Computed values

| Compound | Symmetry | System | Theory | Remark | Result |
|---|---|---|---|---|---|
| zinc silicon nitride (ZnSiN$_2$) | P3m1, trigonal | +3.6% (0001) biaxial strain, out-of-plane dimension fixed | DFT-PBEsol | without LO-TO splitting | maximum zone-center phonon frequency (no LO-TO splitting) 946 cm⁻¹ |
| Ir$_2$Au$_2$Ga$_3$Si$_3$ | Pm, monoclinic | - | DFT-PBE | - | DOS within ~0.2 eV of E$_F$ 0.235 states/eV per atom |